First-principles data

[GGA-PBEsol] Ge4SiSn5 (space group Cm), uniaxially strained by +3% along [010], zero transverse strain: density of states within about 0.2 eV of the Fermi level = 0.089 states/eV per atom, energy relative to the unstrained cell = 6.785 meV/atom, uniaxial stress, positive in tension = 2.638 GPa
[MS2] TiMoC (space group P3m1): density of states within about 0.2 eV of the Fermi level = 0.490 states/eV per atom, mean Fermi velocity = 1.989 10⁵ m/s
[WC] NW (space group F-43m): density of states within about 0.2 eV of the Fermi level = 0.916 states/eV per atom, mean Fermi velocity = 4.869 10⁵ m/s
[LDA] AlTa (space group R-3m): density of states within about 0.2 eV of the Fermi level = 0.653 states/eV per atom, mean Fermi velocity = 4.731 10⁵ m/s
[r²SCAN] BaGaIn2NaP4 (space group P-42m) (remark: doubtful): density of states within about 0.2 eV of the Fermi level = 0.026 states/eV per atom
[GGA-PBE] Co2Si (space group P6_3/mmc): density of states within about 0.2 eV of the Fermi level = 0.928 states/eV per atom
[r²SCAN+rVV10] S4SnV (space group P-3m1), uniaxially strained by +2% along [1-100]: density of states within about 0.2 eV of the Fermi level = 0.360 states/eV per atom, spin polarisation near the Fermi level = 89.39 %, largest spin moment on one atom = 1.321 μB
[r²SCAN] InF (space group Pm-3m): density of states within about 0.2 eV of the Fermi level = 0.036 states/eV per atom
[GGA-PBEsol] CoLaPtSi2 (space group I-4m2): density of states within about 0.2 eV of the Fermi level = 0.568 states/eV per atom, spin polarisation near the Fermi level = 15.54 %, largest spin moment on one atom = 0.834 μB
[GGA-PBE] L12 LaPd3 (space group Pm-3m), -3% biaxial strain in the (001) plane, other dimensions held (remark: doubtful): density of states within about 0.2 eV of the Fermi level = 0.240 states/eV per atom
[GGA-PBE] La2Sb (space group I4/mmm), +2% biaxial strain in the (001) plane, other dimensions held: density of states within about 0.2 eV of the Fermi level = 1.416 states/eV per atom, energy relative to the unstrained cell = 8.715 meV/atom, mean in-plane stress, positive in tension = 2.035 GPa
[r²SCAN] Ba2GeO5Zn (space group Pmm2): density of states within about 0.2 eV of the Fermi level = 0.099 states/eV per atom
[GGA-PBE] zinc-blende GeSn (remark: doubtful): density of states within about 0.2 eV of the Fermi level = 0.059 states/eV per atom
[LAK] Zr3TiN4 (space group P4/mmm), -0.75% biaxial strain in the (001) plane: density of states within about 0.2 eV of the Fermi level = 0.369 states/eV per atom
[r²SCAN] B2 PdAl (space group Pm-3m): density of states within about 0.2 eV of the Fermi level = 0.299 states/eV per atom, mean Fermi velocity = 10.42 10⁵ m/s, melting point = 1776 K [expt.: melting point 1916 K (cubic, melting or decomposition, not distinguished)]
[GGA-PBEsol] HfO4V (space group Cmmm), biaxially strained by +3% in the (001) plane: density of states within about 0.2 eV of the Fermi level = 0.637 states/eV per atom, spin polarisation near the Fermi level = 100 %, largest spin moment on one atom = 1.022 μB, mean in-plane stress, positive in tension = 8.713 GPa